monoclinic HfO2 [P21/c], pair made of W substituting for Hf and Ba substituting for Hf by r²SCAN → binding energy (positive if they attract) (Ba_Hf(-1) + W_Hf(+2) → Ba_Hf–W_Hf(+1)) 0.89 eV, binding energy (positive if they attract) (Ba_Hf(-2) + W_Hf(+2) → Ba_Hf–W_Hf(0)) 1.34 eV, binding energy (positive if they attract) (Ba_Hf(-2) + W_Hf(+1) → Ba_Hf–W_Hf(-1)) 0.78 eV, binding energy (positive if they attract) (Ba_Hf(-2) + W_Hf(0) → Ba_Hf–W_Hf(-2)) 0.22 eV
beta-Ga2O3 [C2/m], Ge on Ga's site next to N on O's site by r²SCAN → binding energy (positive if they attract) (Ge_Ga(+1) + N_O(+1) → Ge_Ga–N_O(+2)) -0.42 eV, binding energy (positive if they attract) (Ge_Ga(+1) + N_O(0) → Ge_Ga–N_O(+1)) 0.14 eV, binding energy (positive if they attract) (Ge_Ga(+1) + N_O(-1) → Ge_Ga–N_O(0)) 0.84 eV
α-quartz SiO2, pair made of a vacancy on the O sublattice and C substituting for O by PBE0 (remark: the host may rearrange around C_O–v_O(+4); C_O–v_O(+4) may not be converged) → binding energy (positive if they attract) (C_O(+2) + v_O(+2) → C_O–v_O(+4)) -2.19 eV
HfZrO4 [Pc], pair made of Sr substituting for Hf and Sr substituting for Hf, ordered alloy by PBE0 (remark: Sr_Hf–Sr_Hf(-4) can rearrange into a lower defect) → binding energy (positive if they attract) (Sr_Hf(-2) + Sr_Hf(-2) → Sr_Hf–Sr_Hf(-4)) -0.70 eV
monoclinic ZrO2 [P21/c], pair made of Mg substituting for Zr and Al substituting for Zr by HSE (remark: the host may rearrange around Al_Zr–Mg_Zr(0)) → binding energy (positive if they attract) (between neutral defects) 1.18 eV
alpha-Al2O3 [R-3c], La on Al's site next to interstitial Cu by r²SCAN (remark: La_Al–Cu_i(+2) is lower with its parts further apart) → binding energy (positive if they attract) (La_Al(0) + Cu_i(+2) → La_Al–Cu_i(+2)) 0.26 eV
wurtzite GaN [P63mc], C on N's site next to F on N's site by HSE → binding energy (positive if they attract) (Fermi level at mid-gap) 1.03 eV, binding energy (positive if they attract) (Fermi level at the conduction band's bottom) 0.33 eV, binding energy (positive if they attract) (between neutral defects) 2.41 eV
4H-SiC, pair made of Sc substituting for Si and Al substituting for Si by HSE → binding energy (positive if they attract) (Fermi level at the valence band's top) 0.39 eV, binding energy (positive if they attract) (Fermi level at mid-gap) -0.45 eV, binding energy (positive if they attract) (Fermi level at the conduction band's bottom) -0.45 eV, binding energy (positive if they attract) (between neutral defects) 0.39 eV